{"compound": "ZrAuGa(11-20) slab", "space_group": "P63mc, No. 186", "system": "4.4 Å film", "method": "r²SCAN+SOC", "computed band gap [eV]": 0.00}